Calculations on a 2D sheet of Hf3 Se7 Te1 Zr1 with DFT (PBE) yield a CBM depth below vacuum of 5.09 eV.
Calculations on the (100) surface plane of BCT-ZnO (thickness t = 8.3 Å) with DFT (PBEsol) yield a CBM depth below vacuum of 4.52 eV. Experiment gives ZnO (phase not stated) an electron affinity of 4.1 eV (from conduction band level).
With DFT (PBEsol), we obtain for the (110) surface plane of Cl3 Cs1 Sr1 (Cmcm, #63) (thickness t = 8.3 Å) a CBM depth below vacuum of 2.07 eV.
Calculations on the (010) surface plane of ordered GeS0.2Te0.8 (Cm, #8) (thickness t = 8.1 Å) with DFT (LDA) yield a CBM depth below vacuum of 4.30 eV.
With DFT (PBE), we obtain for a 2D sheet of S2 Sb2 Se1 a CBM depth below vacuum of 5.22 eV.
With DFT (PBE), we obtain for the (0001) surface of Lu2S3 (R-3c) (12.0 Å film) a CBM depth below vacuum of 4.90 eV.
Calculations on the (110) surface plane of carobbiite (KF) (thickness t = 3.8 Å) with DFT (LDA) yield a CBM depth below vacuum of 1.14 eV.
Calculations on the (110) surface of LiCuO (I4/mmm) (12.0 Å film) with RPBE yield a CBM depth below vacuum of 2.17 eV.
With HSE06@PBE, we obtain for the (110) surface of SnSSe (Imma) (8.0 Å film) a CBM depth below vacuum of 4.88 eV.
With hybrid DFT (HSE06), we obtain for the (001) surface of rock-salt CdS (Fm-3m) (5.4 Å film) a CBM depth below vacuum of 3.94 eV. In experiments on CdS (P63mc), the electron affinity is 4.5 eV (n-type).
Calculations on a sheet of Tl2O (R-3m) (2 layers) with DFT (r2SCAN) yield a CBM depth below vacuum of 3.85 eV.
With DFT (PBE), we obtain for the (11-20) surface of CdHgZnSe3 (P3m1) (4.2 Å film) a CBM depth below vacuum of 3.86 eV.